According to PBEsol+DMFT, orthorhombic CaCdCu$_{4}$O$_{6}$ (calcium cadmium copper oxide) (Pmm2) (biaxially strained by -0.5% in the (001) plane) has a calculated band gap of 1.89 eV.
According to PET-MAD-S 1.6 (machine-learned potential), monoclinic As2 La4 Nb1 Te1 (P2/m) has a volume of 30.3 Å³ per atom.
According to HSE06 hybrid DFT, monoclinic Pd$_{2}$Al intermetallic (C2/m) has a calculated band gap of 0.00 eV.
At the r2SCAN meta-GGA level, K2Pd2CoS4 (Fmmm) (spins alternating (010) planes) shows a magnetic moment of 0.00 μB per atom.
According to BEEF-vdW, hexagonal Co$_{6}$VSi$_{4}$ (cobalt vanadium silicide) (P$\bar{6}$m2) (remark: doubtful: it includes the strain energy of another functional's geometry) has a formation energy of -0.35 eV per atom.
At the r2SCAN meta-GGA level, rhombohedral Sb2 Se3 (R$\bar{3}$m) (external pressure of 2 GPa) (remark: doubtful) shows a density of states within about 0.2 eV of the Fermi level of 0.429 states/eV per atom.
At the vdW-DF2 level, monoclinic Mn$_{3}$FePd$_{4}$ intermetallic (P2/m) (biaxially strained by +0.5% in the (001) plane) shows a magnetic moment of 1.95 μB per atom.
According to PBEsol+DMFT, rhombohedral Nb$_{2}$IrGa$_{3}$ intermetallic (R$\bar{3}$m) has a largest lasting moment of a d shell in the paramagnet of 0.131 μB, a largest instantaneous moment of a d shell of 1.744 μB and a mass enhancement of the quasiparticles of 1.091.